DFT results

| crystal | space group | system | method | remark | substitution energy [eV] |
|---|---|---|---|---|---|
| CaCrF6 | R-3 | Bi substituting for Ca, 1 in 4 | GGA-PBEsol | - | 4.14 |
| TiAl3-type Pd3In | I4/mmm | Ag-on-Pd substitution (site 1 of 2), 1 in 24 | MACE-MPA-0 (machine-learned potential) | - | 0.28 |
| orthorhombic MgZn2O3 | C2221 | Al-on-Mg substitution, 1 in 8 | SevenNet-l3i5 (machine-learned potential) | - | -0.91 |
| NiAs-type AlAs | P63/mmc | Cd substituting for Al, 1 in 24 | AM05 | doubtful: it includes the strain energy of another functional's geometry | 1.08 |
| tetragonal rubidium tetracyanoborate (RbBC4N4) | I41/a | In-on-B substitution, 1 in 4 | r²SCAN | - | 1.91 |
| ErPdCu4 | F-43m | Li substituting for Pd, 1 in 4 | r²SCAN | doubtful: it includes the strain energy of another functional's geometry | -3.27 |
| rhombohedral CaZn2TeO6 | R3 | F-on-O substitution (site 1 of 2), 1 in 24 | SevenNet-l3i5 (machine-learned potential) | - | -0.88 |
| cubic Ti3Cu | Pm-3m | Ta-on-Ti substitution, 1 in 24 | GGA-PBEsol | - | 0.11 |
| In2Ga4Te3S3 | - | I-on-Te substitution (next to 3 Ga) in a sheet, 1 in 9 | GGA-PBEsol | doubtful | 0.63 |
| rutile germania | - | P-on-Ge substitution, 1 in 16 | GGA-PBEsol | - | 1.06 |
| trigonal Zr3RuZn2 | P-3m1 | Ni-on-Zn substitution, 1 in 12 | SOGGA11 | doubtful: it includes the strain energy of another functional's geometry | -0.37 |
| orthorhombic MgP2 | Cmce | Sn-on-P substitution (4-fold site), 1 in 24 | r²SCAN | - | 1.86 |
| hexagonal SrAuP | P63/mmc | Ni-on-Au substitution, 1 in 8 | r²SCAN | - | 0.22 |
| tetragonal Ag2Al | P4/nmm | Pt-on-Ag substitution (next to 12 Ag), 1 in 16 | MACE-MPA-0 (machine-learned potential) | - | -0.08 |
| monoclinic ordered Sc0.375Ga0.125Al0.5N | Cm | Ti-on-Sc substitution (site 1 of 3), 1 in 6 | r²SCAN+D3(BJ)-ATM | - | 1.35 |
| rhombohedral Ca2Rh3Pt | R-3m | Ba-on-Ca substitution, 1 in 8 | SCAN | doubtful: it includes the strain energy of another functional's geometry | 1.32 |
| rhombohedral sodium hexafluorobismuthate (NaBiF6) | R-3 | Li-on-Na substitution, 1 in 4 | PBEsol+D3(BJ) | doubtful: it includes the strain energy of another functional's geometry | 0.06 |
| trigonal Rh2NiZn3 | P-3m1 | Ga-on-Zn substitution (next to 1 Ni, 7 Rh and 6 Zn), 1 in 18 | DFT-LDA | doubtful: it includes the strain energy of another functional's geometry | -0.97 |
| trigonal tantalum disilicide (TaSi2) | P3112 | vanadium-on-Si substitution, 1 in 18 | GGA-PBEsol | - | 1.55 |
| hexagonal pentatitanium trisilicide (Ti5Si3) | P63/mcm | Cd-on-Ti substitution (15-fold site), 1 in 20 | r²SCAN+SOC | - | 2.00 |
| triclinic Cu2CdGeSSe3 | P1 | Hg-on-Cd substitution, 1 in 5 | HSE | - | 0.91 |
| RbInAs | C2/m | Si substituting for In, 1 in 12 | SCAN+rVV10 | doubtful: it includes the strain energy of another functional's geometry | 1.33 |
| chalcopyrite copper indium diselenide | - | Sb-on-In substitution, 1 in 8 | PET-MAD-S 1.6 (machine-learned potential) | - | 2.11 |
| trigonal Cd2ZnSeTe2 | P3m1 | I-on-Te substitution (site 3 of 4), 1 in 16 | r²SCAN+D3(BJ)-ATM | - | 0.75 |
| Hf3TiO8 | P-43m | P substituting for O (3-fold site), 1 in 16 | SevenNet-0 (machine-learned potential) | - | 7.47 |
| monoclinic Ti2VO5 | C2/c | Hf-on-Ti substitution, 1 in 8 | r²SCAN+rVV10 | doubtful: it includes the strain energy of another functional's geometry | -0.75 |
| monoclinic ordered ZrS1.25Se0.25Te0.5 | Pm | N-on-S substitution (site 5 of 5), 1 in 15 | HSE06+D3(BJ) | - | 1.34 |
| tetragonal ordered Hg0.2Zn0.8Te | I-4m2 | S-on-Te substitution (site 1 of 3), 1 in 25 | HSE | - | -0.31 |
| trigonal ordered Cd0.375Zn0.625S0.75Te0.25 | P3m1 | I-on-S substitution (site 2 of 6), 1 in 18 | r²SCAN+D4 | - | 1.91 |
| Zr2MoB6 | P6/mmm | Hf substituting for Zr, 1 in 12 | r²SCAN | doubtful: it includes the strain energy of another functional's geometry | -0.04 |
| orthorhombic Ca2VN3 | Cmc21 | Ta-on-vanadium substitution, 1 in 6 | HSE | - | -0.42 |
| PtSbTe | P213 | Bi substituting for Pt, 1 in 8 | r²SCAN | - | 2.20 |